With DD-PBE0 on HSE06 geometries, we obtain for an aluminum–tantalum defect pair (AlHf–TaHf) in hafnium zirconate (HfZrO4) in Pc, no. 7 (polar orthorhombic phase, Hf and Zr in alternate (001) planes, charge -1, spin 1/2, about C1 symmetry, nucleus: Al with 6 O at 1.89 to 2.12 Å, part of the defect, 3.75 Å from the atom with the most spin) a quadrupole coupling eQVzz/h of ²⁷Al of 2.57 MHz and a net spin on the atom (in its Voronoi cell) of 0.000 electrons. Calculations on a Zn atom (bonded to 5 O at 1.99 to 2.21 Å) in amorphous oxide with a metal composition of In:Ga:Zn = 3:2:1 (defect-free quenched configuration #8) with r2SCAN with semicore states (remark: such values missed their lab check; a learned potential made the glass) yield a quadrupole coupling C_Q of ⁶⁷Zn of 11.5 MHz. Calculations on CH3CHCH2N(CH3)CH3* dissociating to CH3CHCH2* + N(CH3)2* on Al/Cu-terminated θ-CuAl2 (101) with rev-vdW-DF2 (remark: not checked against measurements) yield a reaction energy (each species adsorbed separately) of -0.14 eV. With r2SCAN+rVV10, we obtain for the etch step (*Ge)2(*GeBr)GeBr + HF(g) → (*Ge)2GeBrF + *GeHBr (HF breaking the Ge-Ge dimer bond) on Ge(100)-(2×1):Br with one Br per dimer atom (1.28 nm² surface cell) a zero-point correction to the activation barrier (from the adsorbed state) of -0.11 eV, a zero-point correction to the transition-state energy (relative to the separated reactants) of -0.06 eV, a zero-point correction to the adsorption energy before reaction of 0.05 eV and a zero-point correction to the reaction energy (from the separated reactants to the product) of 0.00 eV. With r2SCAN molecular dynamics, we obtain for one impact of a neutral 25 eV He atom on fluorinated m-HfO2(-111) (18.3 F/nm²) (straight down the normal, aimed 1.14 Å off the F atom sitting 1.0 Å above the top and 1.30 Å off the Hf atom sitting 0.5 Å below the top, slab at 0 K) (remark: one trajectory, not a mean) a closest approach of the projectile to any F atom of 1.27 Å, a closest approach of the projectile to any Hf atom of 1.28 Å and a closest approach of the projectile to any O atom of 1.08 Å. Calculations on the reaction Cu(Me2amd)* → Cu vacancy + Cu(Me2amd)(g) (Me2amd = N,N'-dimethylacetamidinate) at a top Cu atom (originally bonded to 3 Cl) on CuCl(110) (1.60 nm² cell) with RPBE//r2SCAN+rVV10 (remark: not checked against measurements; the whole slab distorted, so it may not be the real surface) yield a desorption energy of the etch product of 1.74 eV. Calculations on an aluminum–zirconium defect pair (AlLa–ZrLa) in hexagonal lanthanum(III) oxide in P-3m1, no. 164 (lowest-energy configuration for each charge state) with HSE06 (remark: not checked against measurements) yield a transition level above valence band (+1/-1) of 4.66 eV, a pressure coefficient of the transition level's height above the valence band (+1/-1) of 10 meV/GPa and a pressure coefficient of the transition level's depth below the conduction band (+1/-1) of -5 meV/GPa. With r2SCAN+rVV10, we obtain for polar orthorhombic (Pca21) HfO2 with Gd on 12.5% of the cation sites and compensating vacancies on 3.12% of the O sites ((001) film at 0% biaxial strain, one quasi-random Hf28Gd4O62 cell, lowest unconstrained path found for polarization reversal in 32 formula units) (remark: not checked against measurements; the saddle is unconfirmed) a switching barrier of 41.8 meV per formula unit. Calculations on the fourth intermediate in the aqueous cleavage of the Ta-O bond of TaO(OH)2-OTaO(OH)2 (a cluster model of Ta2O5) by HO2⁻ (keeping its O-O bond) (3 further explicit waters, etchant at 1 mol/L, a path on which the metal first binds the new group; at this point: with the bond whole and a new group other than water on the metal) with B3LYP-D4/C-PCM yield a Ta-O distance (bond to the leaving group) of 2.157 Å. Calculations on an antimony-on-selenium substitution (SbSe) in Ge4 S3 Se1 in P-1, no. 2 (ordered alloy) with r2SCAN+rVV10 (remark: this charge state isn't settled) yield a distance from the Sb atom to its nearest neighbour, S (charge +1) of 2.63 Å and a displacement of the Sb atom from the lattice site (charge +1) of 0.62 Å. With PBEsol, we obtain for AlN (wurtzite), Zn content 8.33% and Zr content 8.33% of cation sites ((0001) film, -2% biaxial strain, Al40Zn4Zr4N48 SQS cell, homogeneous polarization switching via the h-BN-like structure) (remark: not checked against measurements) a switching barrier of 466.7 meV per formula unit, an energy of the reversed state relative to the start, with the dopants left in place of 3.5 meV per formula unit and a spontaneous polarization (half the charge switched along c) of 135.1 μC/cm². Calculations on an O atom (bonded to Mo, and to Ga of the surface) of intact adsorbed MoO2Cl2 on bare (010) β-Ga2O3 (0.73 nm⁻² coverage) with r2SCAN on r2SCAN+rVV10 geometries (remark: the surface is metastable, as it has a lower form; at best metastable, as a reacted form is lower) yield a Bader charge of O (ground state) of -0.96 e.